DFT results

Crystal & Symmetry & System & Functional & Remark & Result \\
\hline
ordered PbS$_{0.5}$Se$_{0.5}$ & - & 2D sheet & LDA & doubtful & harmonic average of the effective mass of holes over crystal directions 0.141 m0 \\
HfNi7 & P-6m2 & - & GGA-PBEsol & - & K$_0$ 209 GPa \\
MgCd$_5$S$_6$ & C222 & - & RS-DDH & - & theoretical direct gap E$_g$,dir 2.676 eV \\
In2ZrC & P63/mmc & - & BEEF-vdW & - & heat of formation 0.72 eV per atom \\